HSE06 with spin-orbit coupling where it matters, at 300 K predicts that triclinic BaMg3Ga2Ge2O10Cl2 in #2 has a HSE06 electron DOS mass of 0.37 mₑ.
r²SCAN predicts that hexagonal Ta2Si2N5 in #194 has a modulus of elasticity in shear of 85 GPa and a Young's modulus of 206 GPa.
r²SCAN gives the (112) surface of ScTiRh2SbTe in P-4m2 an IP of 4.07 eV.
r²SCAN gives cubic YZn2 in #227 a V/N of 18.8 Å³ per atom.
r2SCAN+rVV10 predicts that tetragonal Mo9S2 in #139 has a ρ of 8.80 g/cm^3, an energy relative to the most stable decomposition products of 139 meV atom⁻¹, an atomization energy per atom of 5.60 eV/atom and a DOS(E_F) of 0.65 per eV per atom.
vdW-DF-cx predicts that trigonal Sr4Te3Cl2 in #164 has a magnetic moment per atom of 0.00 μB/atom.
r²SCAN gives the (010) surface of InZrF7 in P21/c a γ_surf of 0.72 J/m².
r²SCAN gives Li4MgZn3N4 in P-43m a ρ of 4.33 g/cm^3, an energy relative to the most stable decomposition products of 2 meV atom⁻¹ and an atomization energy per atom of 3.12 eV/atom.
HSE06 predicts that orthorhombic Li2MgSiTe2Se2 in #31 has a calculated E_gap of 2.06 eV.
r2SCAN+U, at the ground state's structure gives Cs2BaSrBr6 in P21/c an estimated depth of the Ce³⁺ 5d level below the conduction band edge of 1.84 eV.
r2SCAN+rVV10 predicts that rhombohedral Ba2CaCu2Si2 in #166 has a ρ of 4.17 g/cm^3, an energy relative to the most stable decomposition products of 47 meV atom⁻¹, an atomization energy per atom of 3.87 eV/atom and a DOS(E_F) of 0.40 per eV per atom.
r²SCAN predicts that monoclinic Tb6Zr6N11 in #12 has an E_form of -1.87 eV/atom.
r²SCAN gives tetragonal SrNdGaO4 in #107 (remark: 4f levels left out) a calculated minimum vertical gap between the valence and conduction bands of 4.30 eV.
r2SCAN+rVV10 gives tetragonal CsNaSe in #129 a compression modulus of 22 GPa.
HSE06 predicts that Gd8Bi2O15 in P-3m1 has a calculated E_gap of 3.48 eV.
r2SCAN+rVV10 predicts that the (001) facet of orthorhombic Cs2Mg3S4 in #72 (remark: may be polar) has a γ_surf of 1.16 J/m².
r2SCAN+U+rVV10 gives rhombohedral V2W3O14 in #166 a magnetic moment per atom of 0.00 μB/atom.
r²SCAN predicts that the (301) facet of monoclinic ZnGa5ZrN7 in #4 has a γ_surf of 1.70 J/m².
r2SCANh gives Cu4Mg8Al3SiSe16 in Cmm2 a magnetic moment per atom of 0.00 μB/atom.
r²SCAN gives Li3Ti3Ta5Ir8Si8 in Pmm2 a modulus of elasticity in shear of 98 GPa and a Young's modulus of 254 GPa.
r²SCAN gives the (001) facet of triclinic H3P7O9 in #1 (different surface termination) (remark: perhaps lowered by a distortion) a γ_surf of 0.01 J/m².
HSE06 gives hexagonal LiBeSb in #186 a calculated minimum vertical gap between the valence and conduction bands of 1.77 eV and a calculated E_g (with SOC) of 1.13 eV.
G0W0 with spin-orbit coupling predicts that tetragonal HgBeTe2 in #84 has a calculated E_gap of 2.37 eV.
HSE06 gives BaI2 in Pnnm an E_form of -1.99 eV/atom. Experiment gives BaI2 (Pnma) a formation enthalpy of -605 kJ/mol (298 K).
r²SCAN gives tetragonal Cr2W10N13 in #127 an E_form of -0.47 eV/atom.
r²SCAN predicts that the (10-1) facet of monoclinic Hf2O2SeS in #4 has a γ_surf of 0.89 J/m².
HSE06, as a correction to r2SCAN gives the (001) facet of monoclinic RaTe3O9 in #11 a HSE06 E_vac − E_VBM at the most stable surface of 6.36 eV and an EA (HSE06) of 3.14 eV.
r²SCAN gives the (11-2) facet of monoclinic Sr2AuO3 in #12 a γ_surf of 0.47 J/m².
r²SCAN predicts that a neutral oxygen vacancy defect (VO) in corundum-type Mg4Nb2O9 (in the oxygen-rich limit) has an energy of formation of 6.11 eV.
HSE06 with spin-orbit coupling where it matters, averaged at 300 K, over all directions predicts that orthorhombic ZnBeS2 in #26 has an average hole effective mass (HSE06) of 0.83 mₑ.
r²SCAN gives tetragonal U3Si a magnetic moment per atom of 0.40 μB/atom.
r²SCAN predicts that the (010) facet of monoclinic CoRuP2 in #4 (spin-restricted) has a γ_surf of 1.90 J/m².